DFT results

With r2SCAN+rVV10 shifted to the HSE06 gap, we obtain for monoclinic Tl3PmAc2Se6 [C2/m] a refractive index for 589 nm light polarised parallel to the a-axis of 2.89, a refractive index along the b axis at 589 nm of 2.89 and a RI (λ = 589 nm, ⊥ ab plane) of 2.91. With r2SCAN+U shifted to the HSE06 gap, we obtain for monoclinic Li3Al2VO6 [C2/m] a RI (λ = 589 nm, ⊥ ab plane) of 1.75, a refractive index for 589 nm light polarised parallel to the a-axis of 1.83 and a refractive index along the b axis at 589 nm of 1.83. With r2SCAN+U shifted to the HSE06 gap, we obtain for monoclinic BaBi2CoO2(PO4)2 [P21/c] a n at 589 nm along the indicatrix axis 9° from the crystallographic c axis of 1.94, a refractive index at 589 nm nearly normal to the bc plane of 2.00 and a refractive index along the b axis at 589 nm of 2.01. With r2SCAN+U shifted to the HSE06 gap, we obtain for triclinic Rb2UBrCl6 [P1] a n at 589 nm along the indicatrix axis 6° from the crystallographic c axis of 1.47, a RI at 589 nm (vibration direction 25° from a) of 1.50 and an index of refraction at 27° to the b-axis for a wavelength of 589 nm of 1.67. With r2SCAN shifted to the HSE06 gap, we obtain for Na2ZnSe2 [Ibam] a refractive index for 589 nm light polarised parallel to the a-axis of 2.29, a refractive index along the b axis at 589 nm of 2.26 and a refractive index for 589 nm light polarised parallel to the c-axis of 2.37. With r2SCAN shifted to the HSE06 gap, we obtain for tetragonal K2NaTcO4 [I-4] a refractive index for 589 nm light polarised normal to the c axis of 2.06 and a refractive index for 589 nm light polarised parallel to the c-axis of 1.95. Calculations on monoclinic ZnFeO(PO4) [Cc] with r2SCAN+U shifted to the HSE06 gap yield a refractive index n at 589 nm for polarisation normal to (100) of 1.80, a refractive index along the b axis at 589 nm of 1.89 and a refractive index for 589 nm light polarised parallel to the c-axis of 2.01. Calculations on rhombohedral Cs4GeCl6 [R-3c] with r2SCAN+rVV10 shifted to the HSE06 gap yield a refractive index for 589 nm light polarised normal to the c axis of 1.78 and a refractive index for 589 nm light polarised parallel to the c-axis of 1.79. With r2SCAN+U shifted to the HSE06 gap, we obtain for ZnVO3 [P-1] a n at 589 nm along the indicatrix axis 23° from the crystallographic c axis of 2.20, an index of refraction at 16° to the b-axis for a wavelength of 589 nm of 2.29 and a RI at 589 nm (vibration direction 24° from a) of 2.54. With r2SCAN shifted to the HSE06 gap, we obtain for monoclinic Cs2K2NaReO6 [C2/m] a refractive index along the b axis at 589 nm of 2.02, a refractive index at 589 nm nearly normal to the bc plane of 2.03 and a n at 589 nm along the indicatrix axis 5° from the crystallographic c axis of 2.08. With r2SCAN+rVV10 shifted to the HSE06 gap, we obtain for rhombohedral SrPb2Br6 [R-3m] a refractive index for 589 nm light polarised normal to the c axis of 2.16 and a refractive index for 589 nm light polarised parallel to the c-axis of 2.06. With r2SCAN+rVV10 shifted to the HSE06 gap, we obtain for orthorhombic C5H3NI2 [Fmm2] a refractive index for 589 nm light polarised parallel to the a-axis of 1.72, a refractive index along the b axis at 589 nm of 2.26 and a refractive index for 589 nm light polarised parallel to the c-axis of 2.07.